Calculated properties

1. WNi4Al3 in I4/mmm, tetragonal, -2% uniaxial strain parallel to [001]: PBEsol cell volume per atom 12.2 Å³ per atom